[optB86b-vdW] TaMn2S6 (C2/m): net magnetic moment = 0.6 μB per atom